DFT results

Crystal & Space group & Method & Result \\
\hline
LaNi2P2 & I4/mmm & RPBE & average DOS within approximately ±0.2 eV of the Fermi level 0.420 states/eV per atom \\
Nb2CO & R-3m & rSCAN & average DOS within approximately ±0.2 eV of the Fermi level 0.264 states/eV per atom; avg. Fermi velocity v$_F$ 7.991 10⁵ m/s \\
MgGeSb$_2$ & #166 & r2SCAN+D3(BJ) & average DOS within approximately ±0.2 eV of the Fermi level 0.523 states/eV per atom; avg. Fermi velocity v$_F$ 7.728 10⁵ m/s \\
ordered GaAs$_{0.2}$Sb$_{0.8}$ & #123 & DFT (PBE) & average DOS within approximately ±0.2 eV of the Fermi level 0.533 states/eV per atom \\